Within DFT (LDA), the (4 0 -1) surface plane of C2NY6 [C2/m, #12] is found to have a surface energy of 1.10 J/m2.